Simulation summary

compound & case & functional & remark & ground-state q$_{Bader}$(Mo) [e] & Bader charge on Mo in the core-hole state, including the charge of the hole [e] & spread of the Mo 3d5/2 initial-state shifts across like atoms (highest minus lowest) [eV] \\
\hline
Mo(110) (clean surface) & surface Mo atom (bonded to 10 Mo, and to 2 C and Ru of the adsorbate; 0.1 Å above the adsorbate-free surface's top heavy atom; one of 2 alike) beside intact adsorbed (2,4-dimethylpentadienyl)(ethylcyclopentadienyl)ruthenium, coverage 0.89 × 10¹⁴ cm⁻² & r²SCAN on r²SCAN+rVV10 geometries & partly dissociated, with a bond stretched by over 18% & 0.39 & -0.09 & 0.19 \\